DFT results

compound	case	functional	remark	result
bond scission of adsorbed CH$_3$CO that gives CH$_3$C* and O* on rhodium (100)	-	harmonic transition-state theory on optB88-vdW//rev-vdW-DF2	the same calculation in rev-vdW-DF2 missed its lab check on barriers	log₁₀ of the forward rate constant k$_f$ (s⁻¹) at 200 °C 3.4; log₁₀ of the forward rate constant k$_f$ (s⁻¹) at 300 °C 5.1; log₁₀ of the forward rate constant k$_f$ (s⁻¹) at 400 °C 6.3; log10 of the backward rate constant in site⁻¹ s⁻¹ at 300 °C and unit coverages 3.4
elementary step C$_2$H$_6$* → 2CH$_3$* on the Ir(100) surface	-	harmonic transition-state theory on RPBE//rev-vdW-DF2	only an estimate, as no saddle converged; the reactant is unbound in this method, so this means little	log₁₀ of the forward rate constant k$_f$ (s⁻¹) at 200 °C -5.9; log₁₀ of the forward rate constant k$_f$ (s⁻¹) at 300 °C -2.8; log₁₀ of the forward rate constant k$_f$ (s⁻¹) at 400 °C -0.6
CH$_2$CH* → CH$_2$* + CH* on Co/Si-terminated CoSi$_2$(110)	-	harmonic transition-state theory on rev-vdW-DF2	this method missed its lab check on barriers	log₁₀ of the forward rate constant k$_f$ (s⁻¹) at 200 °C 1.1; log₁₀ of the forward rate constant k$_f$ (s⁻¹) at 300 °C 3.1; log₁₀ of the forward rate constant k$_f$ (s⁻¹) at 400 °C 4.6; log10 of the backward rate constant in site⁻¹ s⁻¹ at 300 °C and unit coverages 2.3
SiH$_3$CH$_3$(ads) → CH$_3$(ads) + SiH$_3$(ads) on Si-terminated TiSi$_2$(111) (C54 phase) precovered with 4.4×10¹⁴ CH$_3$CH(CH$_3$)O per cm²	surface cell area 1.36 nm²	harmonic transition-state theory on rev-vdW-DF2	this method missed its lab check on clean surfaces' barriers; the surface itself rearranges; the layer rearranges into a lower form than its reference; an adsorbed state may be short-lived; the layer has a lower arrangement that the search missed; counts from the reactant's rearranged layer; the top may be too high, as its layer is in a higher form than the reactant's; the search may have missed a lower arrangement of the layer	log₁₀ of the forward rate constant k$_f$ (s⁻¹) at 200 °C -10.8; log₁₀ of the forward rate constant k$_f$ (s⁻¹) at 300 °C -7.4; log₁₀ of the forward rate constant k$_f$ (s⁻¹) at 400 °C -4.9
reaction Ru(Me-amd)2(CO)2* → Ru(CH3NC(CH3)NCH2)(Me-amd)(CO)2* + H* on Ru(10-15) precovered with 1.8 Me-amd per nm²	1.69 nm² cell, Me-amd: N,N'-dimethylacetamidinate	harmonic transition-state theory on r2SCAN+rVV10//rev-vdW-DF2	the same calculation in rev-vdW-DF2 missed its lab check on clean surfaces' barriers; may be too fast, as any rise to the separated fragments isn't counted	log₁₀ of the forward rate constant k$_f$ (s⁻¹) at 200 °C 6.8; log₁₀ of the forward rate constant k$_f$ (s⁻¹) at 300 °C 8.0; log₁₀ of the forward rate constant k$_f$ (s⁻¹) at 400 °C 8.8; log10 of the reactive sticking coefficient at 300 °C, neglecting site blocking by the layer 0.0
the reaction Mo(CO)4* → Mo(CO)3* + CO* on Mo/Si-terminated tetragonal MoSi2(110)	-	harmonic transition-state theory on rev-vdW-DF2	this method missed its lab check on barriers; a ligand is bound by another atom than usual	log₁₀ of the forward rate constant k$_f$ (s⁻¹) at 200 °C 11.4; log₁₀ of the forward rate constant k$_f$ (s⁻¹) at 300 °C 11.8; log₁₀ of the forward rate constant k$_f$ (s⁻¹) at 400 °C 12.1
elementary step MoCl$_4$* → MoCl$_3$* + Cl* on CH$_3$-covered Mo(321) with 7.2 preadsorbed CH$_3$ per nm²	surface cell area 1.11 nm²	harmonic transition-state theory on rev-vdW-DF2	this method missed its lab check on clean surfaces' barriers; the layer rearranges into a higher form than its reference, and a lower one may exist; an adsorbed state may be short-lived; the saddle has no imaginary mode on a rigid slab; the search may have missed a lower arrangement of the layer; may be too fast, as any rise to the separated fragments isn't counted	log₁₀ of the forward rate constant k$_f$ (s⁻¹) at 200 °C 9.5; log₁₀ of the forward rate constant k$_f$ (s⁻¹) at 300 °C 10.1; log₁₀ of the forward rate constant k$_f$ (s⁻¹) at 400 °C 10.6
reaction dmap* → CH3N(CH2)CH2CH(CH3)O* + H* on Al/Cu-terminated θ-CuAl2(101)	dmap: 1-dimethylamino-2-propoxide	harmonic transition-state theory on rev-vdW-DF2	this method missed its lab check on barriers	log₁₀ of the forward rate constant k$_f$ (s⁻¹) at 200 °C -3.5; log₁₀ of the forward rate constant k$_f$ (s⁻¹) at 300 °C -0.6; log₁₀ of the forward rate constant k$_f$ (s⁻¹) at 400 °C 1.4